Within r2SCAN+rVV10, the (010) surface of Ag2HgSnSe4 in Pmn21 is found to have an ionization potential of 5.34 eV.
Na$_{3}$Ca$_{2}$BiO$_{6}$(010) in Fddd was studied in r2SCAN, where its ionization potential equals 4.49 eV.